compound  space group  case  method  remark  result
Zr3Mg  Pm-3n  -  revPBE  doubtful  near-Fermi-level density of states (DOS, window half-width ≈ 0.2 eV) 1.046 states/eV per atom
GeSiCSn  P3m1  -  r2SCAN+rVV10  -  near-Fermi-level density of states (DOS, window half-width ≈ 0.2 eV) 0.042 states/eV per atom
CuTaTe3  Amm2  -  DFT-PBE  -  near-Fermi-level density of states (DOS, window half-width ≈ 0.2 eV) 0.601 states/eV per atom
TiNiGe2  Pmn2_1  -  DFT-PBEsol  -  near-Fermi-level density of states (DOS, window half-width ≈ 0.2 eV) 0.414 states/eV per atom
Co2AgAl3  Cm  at 1.5 GPa  DFT-PBE  -  near-Fermi-level density of states (DOS, window half-width ≈ 0.2 eV) 0.539 states/eV per atom
RuPt4  I4/mmm  biaxial ε_∥ = -1.5%, (001) plane  DFT-PBE  doubtful  near-Fermi-level density of states (DOS, window half-width ≈ 0.2 eV) 1.210 states/eV per atom; strain energy per atom 7.919 meV/atom
Li2ScTaS4  P2/m  ε_[010] = +3%, uniaxial  DFT-PBE  -  near-Fermi-level density of states (DOS, window half-width ≈ 0.2 eV) 0.373 states/eV per atom; strain energy per atom 5.805 meV/atom; stress along the uniaxial loading direction (positive for tension) 3.619 GPa
Co2ZrSi6  P-3m1  biaxial ε_∥ = +2%, (11-20) plane  DFT-PBE  -  near-Fermi-level density of states (DOS, window half-width ≈ 0.2 eV) 0.305 states/eV per atom; strain energy per atom 9.328 meV/atom; mean biaxial stress (tension positive) 4.909 GPa
MoWO5  Amm2  -  DFT (r2SCAN)  -  near-Fermi-level density of states (DOS, window half-width ≈ 0.2 eV) 0.208 states/eV per atom; spin polarization near the Fermi level 24.10 %; largest atomic spin magnetic moment 0.811 μB
ordered Hf0.5Ti0.5SeTe  -  two-dimensional crystal, uniaxially strained by +1.5% along a shortest lattice vector  DFT (r2SCAN)  doubtful  near-Fermi-level density of states (DOS, window half-width ≈ 0.2 eV) 0.209 states/eV per atom
Au  I4/mmm  -  DFT-PBEsol  -  near-Fermi-level density of states (DOS, window half-width ≈ 0.2 eV) 0.288 states/eV per atom; Fermi-surface average of v_F 13.69 10⁵ m/s
ordered Ta0.5Nb0.5N  P4/mmm  -  DFT-PBEsol  doubtful  near-Fermi-level density of states (DOS, window half-width ≈ 0.2 eV) 0.442 states/eV per atom; Fermi-surface average of v_F 8.233 10⁵ m/s